## Cr4Al3 (space group I4/mmm), +1.6% biaxial strain in the (001) plane
DFT (LDA) results
remark: doubtful
N(E) within ~0.2 eV of EF: 0.556 states/eV per atom
spin polarization near EF: 15.31 %
maximum local spin moment: 1.066 μ_B

## HfSn4Se10 (space group P-3m1), +0.5% biaxial strain in the (0001) plane
DFT (LDA) results
CBM effective mass: 0.39 m_0

## As2SO2 (space group P1), ordered, space group P1, 67% unlike pairs
HSE06+D3 results
calculated energy band gap: 3.99 eV

## zirconium silver germanide (ZrAgGe2) (space group P4/nmm)
BEEF-vdW results
V/N: 18.6 Å3/atom

## yttrium manganese platinum arsenide (Y2MnPt4As3) (space group P-4m2)
DFT-r2SCAN results
magnetic moment: 0.45 μB per atom

## Ti3NbFe (space group C2/m), at 8 GPa
DFT-r2SCAN results
V/N: 14.8 Å3/atom

## titanium platinum nickel silicide (Ti3Pt2NiSi3) (space group P3m1), +2% [11-20] uniaxial strain
DFT-HSE06 results
calculated energy band gap: 1.29 eV

## silver lanthanum gallium oxide (Ag3LaGa2O6) (space group C2/m), +2% [100] uniaxial strain
DFT-HSE06 results
CBM effective mass: 0.40 m_0

## TiW2CrCo8 (space group P3m1)
DFT-r2SCAN results
V/N: 12.2 Å3/atom

## calcium cobalt platinum nitride (Ca2CoPtN) (space group P4/mmm)
PET-OMat-S (machine-learned potential) results
C44: 32.97 GPa
VRH Poisson's ratio: 0.287
polycrystalline P-wave velocity: 4.734 km s⁻¹
aggregate shear-wave velocity VS: 2.587 km s⁻¹
elastic Debye temperature θD: 330.4 K

## cesium magnesium iridium chloride (CsMgIrCl6) (space group P312)
DFT-PBEsol results
unit-cell edge length a: 6.257 Å
unit cell dimension c: 7.802 Å
ρ_calc: 3.529 g/cm^3
mean NN distance: 2.477 Å

## scandium zinc sulfide (Sc6ZnS2) (space group P-62m), ordered, space group P-62m, 0% unlike pairs
DFT-r2SCAN results
V/N: 19.1 Å3/atom